DFT results

NbRe (Cmmm) / mBEEF / density of states within about 0.2 eV of the Fermi level 0.549 states/eV per atom / mean Fermi velocity 7.562 10⁵ m/s
TlFeSe2 (C2/m), uniaxial [010] strain of -2% / HSE03 (remark: not the ground state; doubtful) / energy relative to the unstrained cell 2.649 meV/atom / uniaxial stress, positive in tension -1.568 GPa
Sc6SnGeN (F-43m) / GGA-PBEsol / volume 18.7 Å³/atom
TiTaS2Te2 (P3m1), in the unit cell of ZrTaS2Te2 / PBEsol+DMFT / largest lasting moment of a d shell in the paramagnet 0.125 μB / largest instantaneous moment of a d shell 1.495 μB / mass enhancement of the quasiparticles 1.046
InBi3STe5 (Cm) / LDA (remark: doubtful: it includes the strain energy of another functional's geometry) / energy of formation -0.23 eV/atom
GaAlAs2 (P-4m2), shear strain of +3.6% between the [100] and [001] directions / GGA-PBEsol (remark: without LO-TO splitting) / top optical phonon 384 cm-1
Pt3In (I4/mmm), +0.8% uniaxial strain along [110] / LDA / calculated band gap 0.00 eV; vs measured: unstrained Pt3In (Cu3Au type, Pm-3m): band gap 0 eV (a metal, no gap)
AuScSe2 (P3m1) / GGA-PBEsol / lowest optical phonon at the zone centre (negative if imaginary) 31.03 cm⁻¹
Hf5C4O (R-3m), uniaxial ε_[11-20] = -3%, ε⊥ = 0 / GGA-PBEsol / calculated band gap 0.00 eV
Hf2Nb7C6 (P1) / OFR2 (remark: doubtful: it includes the strain energy of another functional's geometry) / energy of formation -0.76 eV/atom
NaFeSb2O6 (R3) / HSE (remark: not the ground state) / volume 14.2 Å³/atom
C6H11NO2 (Pna2_1), P = 2 GPa / HSE06+D3 / calculated band gap 6.54 eV